Formula, Symmetry, Method, Result
Ba2Ge2Si, C2/m, DFT (r2SCAN), volume 30.0 Å³ per atom
C14H10N4S2, P21/c, r2SCAN+rVV10, field gradient Vzz (S) 17.7 ×10²¹ V/m²; field gradient's asymmetry (S) 0.78; quadrupole coupling size (S) 29.7 MHz; highest NQR line (S) 16.3 MHz
CsZnAcF6, Imma, DFT (r2SCAN), mean electron mass 0.49 electron masses
CaSc2VO6, P1, hybrid DFT (HSE06), calculated band gap 3.05 eV
TlAuI6, P-1, r2SCAN+rVV10, mean electron mass 0.52 electron masses
RbKZn2Sb2, P-3m1, r2SCAN+rVV10, volume 31.6 Å³ per atom
Cs7Cd3Br13, I4/mcm, r2SCAN+rVV10 shifted to the HSE06 gap, refractive index at long wavelengths 1.76; electronic permittivity 3.10; refractive index at 589 nm 1.80; birefringence at long wavelengths 0.019; birefringence at 589 nm 0.021; Abbe number 29
ScCoGe3, Cmmm, DFT (r2SCAN), mean Bader charge (Sc) 1.60 e; mean Bader charge (Co) -0.63 e; mean Bader charge (Ge) -0.32 e
Ce2HfZrN4, P2/m, DFT (r2SCAN), states at Fermi level with spin-orbit coupling 0.51 per eV per atom
delafossite AgCrO2, R-3m, r2SCAN+U, elastic constant (C11) 263 GPa; elastic constant (C12) 80.9 GPa; elastic constant (C13) 99.9 GPa; elastic constant (C33) 412 GPa; elastic constant (C44) 15.5 GPa; elastic constant (C14) -1.0 GPa
PtAlTeO6, P42nm, DFT (r2SCAN), nearest neighbours (Al–O) 1.90 Å; nearest neighbours (Te–O) 2.01 Å; nearest neighbours (Pt–O) 2.02 Å
MgIn2F4, C2/c, r2SCAN shifted to the HSE06 gap, refractive index at 589 nm (along b) 2.15; refractive index at 589 nm (at 42° from c) 2.25; refractive index at 589 nm (at 39° from a) 2.84